Compound & Symmetry & System & Theory & Remark & Result & measured \\
\hline
K$_2$Na$_3$F$_5$ & I4/mmm & - & GGA-PBEsol & doubtful & directional harmonic mean hole mass ⟨1/m$_h$*⟩⁻¹ 4.039 m₀ & - \\
InScO$_3$ & R3 & - & GGA-PBEsol & doubtful & directional harmonic mean hole mass ⟨1/m$_h$*⟩⁻¹ 1.320 m₀ & - \\
Ba3Al2HfO8 & Cm & - & PBE+U & - & directional harmonic mean hole mass ⟨1/m$_h$*⟩⁻¹ 1.838 m₀ & - \\
GeTiO3 & Amm2 & - & r²SCAN & - & directional harmonic mean hole mass ⟨1/m$_h$*⟩⁻¹ 0.695 m₀ & - \\
AgHgPS$_3$ & Cc & - & r²SCAN & - & directional harmonic mean hole mass ⟨1/m$_h$*⟩⁻¹ 1.367 m₀ & - \\
ScGe$_2$SbS$_5$ & P3m1 & - & r²SCAN & - & directional harmonic mean hole mass ⟨1/m$_h$*⟩⁻¹ 0.854 m₀ & - \\
Zn$_2$GeSiN$_4$ & Pc & +2% axial strain along [001] at fixed cross-section & GGA-PBEsol & - & directional harmonic mean hole mass ⟨1/m$_h$*⟩⁻¹ 0.718 m₀; strain energy per atom 4.382 meV/atom; stress along the uniaxial loading direction (positive for tension) 6.690 GPa & - \\
21R-SiC & R3m & +4.5% uniaxial strain along [0001] & GGA-PBEsol & - & directional harmonic mean hole mass ⟨1/m$_h$*⟩⁻¹ 0.674 m₀; strain energy per atom 32.73 meV/atom; stress along the uniaxial loading direction (positive for tension) 21.93 GPa & unstrained SiC (α, P63mc): hole mass 1 m_e (weighted average) \\